Simulation summary

With DFT-HSE06, we obtain for LaRh$_2$Si$_2$N (I4/mmm) a bulk modulus B$_0$ of 183 GPa.
Calculations on BiSbTe$_3$ (P2/m) with DFT (LDA) yield a bulk modulus B$_0$ of 40 GPa.
Calculations on ordered LiIn$_{0.5}$Ga$_{0.5}$Te$_2$ (I$\bar{4}$2m) with MACE-MPA-0 (machine-learned potential) yield a bulk modulus B$_0$ of 27 GPa.
With DFT-PBEsol, we obtain for LiCdPTe4 (I-4) a bulk modulus B$_0$ of 17 GPa.
With PET-OMAD-S (machine-learned potential), we obtain for Ag2HgGeS2Se2 (Fmm2) a bulk modulus B$_0$ of 57 GPa.
With HISS, we obtain for Zr2InGa (P4/mmm) a bulk modulus B$_0$ of 111 GPa.
With DFT-PBEsol, we obtain for Co$_2$GaGe$_2$ (P$\bar{3}$m1) a bulk modulus B$_0$ of 156 GPa.
With SevenNet-l3i5+D3(BJ) (machine-learned potential), we obtain for Cd$_2$Zn$_4$S$_2$TeSe$_3$ (C2) a bulk modulus B$_0$ of 59 GPa.
Calculations on LiSrCuF$_6$ (P312) with SevenNet-0 (machine-learned potential) yield a bulk modulus B$_0$ of 54 GPa.
Calculations on NbTiGe$_2$ (P2/m) with DFT-PBEsol yield a bulk modulus B$_0$ of 145 GPa.
Calculations on CaPbTe$_2$ (R$\bar{3}$m) with PET-OMAD-S (machine-learned potential) yield a bulk modulus B$_0$ of 35 GPa.
Calculations on KNaAu2S2 (Amm2) with DFT-PBEsol yield a bulk modulus B$_0$ of 15 GPa.